DFT results

Q: What does ωB97X-D3(BJ) give for the pre-reactive complex for the protonolysis reaction RhCl3 + H2O2 → Rh(OOH)Cl2 + HCl in the gas phase (spin-zero state)?
A: The sum of Hirshfeld charges on the atoms of the first reactant is -0.10 e.

Q: What does ωB97X-D3(BJ) give for the reactant complex of the gas-phase protolysis MnCp2 + CH3C(O)OH → Mn(CH3C(O)O)Cp + CpH (sextet)?
A: The sum of Hirshfeld charges on the atoms of the first reactant is -0.14 e and the summed atomic spin populations Σρ_spin of the reactant 1 fragment is 4.94.